* Pt2GeSi (space group P21/m, no. 11): PBE electronic density of states near the Fermi level (within about 0.2 eV) 0.263 states/eV per atom